Calculated properties

Calculations on C10H8Hg2N6S4 [C2/c, No. 15] with r2SCAN with spin–orbit coupling yield a r2SCAN band gap with spin-orbit coupling of 3.06 eV.
Calculations on CaAl4O7 [Pmn21, No. 31] with r2SCAN with spin–orbit coupling yield a r2SCAN band gap with spin-orbit coupling of 4.58 eV.
With r2SCAN with spin–orbit coupling, we obtain for C14H14OSe [P-1, No. 2] a r2SCAN band gap with spin-orbit coupling of 3.65 eV.
Calculations on Se2O3F2 [P-1, No. 2] with r2SCAN with spin–orbit coupling yield a r2SCAN band gap with spin-orbit coupling of 4.13 eV.
With r2SCAN with spin–orbit coupling, we obtain for TlBaPaS4 [I4mm, No. 107] a r2SCAN band gap with spin-orbit coupling of 1.51 eV.
Calculations on BaMgCdF6 [Imma] with r2SCAN with spin–orbit coupling yield a r2SCAN band gap with spin-orbit coupling of 5.23 eV.
Calculations on RbLaMgS3 [Cmcm, No. 63] with r2SCAN with spin–orbit coupling yield a r2SCAN band gap with spin-orbit coupling of 3.33 eV.
With r2SCAN with spin–orbit coupling, we obtain for C10H12ClNO3 [P21, No. 4] a r2SCAN band gap with spin-orbit coupling of 3.67 eV.
With r2SCAN with spin–orbit coupling, we obtain for Ca3In2N4 [C2/c] a r2SCAN band gap with spin-orbit coupling of 1.34 eV.
Calculations on KAlSiO4 [P31c, No. 159] with r2SCAN with spin–orbit coupling yield a r2SCAN band gap with spin-orbit coupling of 5.22 eV.
With r2SCAN with spin–orbit coupling, we obtain for C6H6LaNO8S [P-1, No. 2] a r2SCAN band gap with spin-orbit coupling of 3.25 eV.
With r2SCAN with spin–orbit coupling, we obtain for FrTlTe2 [I4/mcm, No. 140] a r2SCAN band gap with spin-orbit coupling of 0.22 eV.
Calculations on Sc2UO6 [P42/mnm, No. 136] with r2SCAN with spin–orbit coupling yield a r2SCAN band gap with spin-orbit coupling of 2.00 eV.
Calculations on Ba2V4Te3O18 [C2/c] with r2SCAN with spin–orbit coupling yield a r2SCAN band gap with spin-orbit coupling of 3.19 eV.
With r2SCAN with spin–orbit coupling, we obtain for CsKAl2Cl8 [R-3, No. 148] a r2SCAN band gap with spin-orbit coupling of 6.31 eV.
With r2SCAN with spin–orbit coupling, we obtain for C14H15N5O [P-1, No. 2] a r2SCAN band gap with spin-orbit coupling of 1.48 eV.
Calculations on CsAl3P6O20 [Aea2] with r2SCAN with spin–orbit coupling yield a r2SCAN band gap with spin-orbit coupling of 6.32 eV.
With r2SCAN with spin–orbit coupling, we obtain for BeInPO4 [Pna21, No. 33] a r2SCAN band gap with spin-orbit coupling of 2.73 eV.
Calculations on kalicinite (KHCO3) with r2SCAN with spin–orbit coupling yield a r2SCAN band gap with spin-orbit coupling of 5.97 eV.
Calculations on Ba3B2S6 [C2/c, No. 15] with r2SCAN with spin–orbit coupling yield a r2SCAN band gap with spin-orbit coupling of 2.48 eV.
Calculations on AcH2At [P-3m1, No. 164] with r2SCAN with spin–orbit coupling yield a r2SCAN band gap with spin-orbit coupling of 2.08 eV.
With r2SCAN with spin–orbit coupling, we obtain for LiAlB2O5 [C2/c, No. 15] a r2SCAN band gap with spin-orbit coupling of 6.04 eV.
Calculations on NaMg(SO4)F [C2/c, No. 15] with r2SCAN with spin–orbit coupling yield a r2SCAN band gap with spin-orbit coupling of 6.70 eV.
Calculations on Ca8As5I [I-4] with r2SCAN with spin–orbit coupling yield a r2SCAN band gap with spin-orbit coupling of 1.79 eV.
Calculations on Cs3K2CeF9 [P-3m1, No. 164] with r2SCAN with spin–orbit coupling yield a r2SCAN band gap with spin-orbit coupling of 1.60 eV.
Calculations on K2Sr3Br8 [C2/m, No. 12] with r2SCAN with spin–orbit coupling yield a r2SCAN band gap with spin-orbit coupling of 5.15 eV.
With r2SCAN with spin–orbit coupling, we obtain for AgRuO4F [C2/m, No. 12] a r2SCAN band gap with spin-orbit coupling of 0.13 eV.
Calculations on PdF2 [P21/c, No. 14] with r2SCAN with spin–orbit coupling yield a r2SCAN band gap with spin-orbit coupling of 0.95 eV.
Calculations on C9H10N2OS [P21, No. 4] with r2SCAN with spin–orbit coupling yield a r2SCAN band gap with spin-orbit coupling of 2.86 eV.
Calculations on BaLaMnH6 [F-43m, No. 216] with r2SCAN with spin–orbit coupling yield a r2SCAN band gap with spin-orbit coupling of 0.85 eV.
With r2SCAN with spin–orbit coupling, we obtain for Li2Cu2HfS4 [C2/m, No. 12] a r2SCAN band gap with spin-orbit coupling of 0.53 eV.
With r2SCAN with spin–orbit coupling, we obtain for Ca2SnS3 [Immm, No. 71] a r2SCAN band gap with spin-orbit coupling of 1.60 eV.